First-principles data

Q: What does DFT-PBE give for CuHf2Sb3 (P-4m2)?
A: The D_calc is 9.89 g cm⁻³, the E_compound − E_competing phases is 37 meV atom⁻¹, the atomisation energy per atom is 4.42 eV per atom and the total DOS at the Fermi energy is 0.56 per eV per atom.

Q: What does HSE06 defect energies with mass action give for WS2, doped with 10^20.27 cm⁻³ Nb, grown at 1100 °C with anion share 0.8 (remark: in holes, at the solubility limit)?
A: The log₁₀(doping limit/cm⁻³) is 20.66.

Task: estimate the DFT-r2SCAN result for the (1 1 0) surface plane of B2 CuSc.
Answer: surface energy per unit area 1.41 J m⁻²

Q: What does DFT-PBE give for CoLaSi (P4/nmm) (non-spin-polarized)?
A: The ΔHf is -0.68 eV per atom.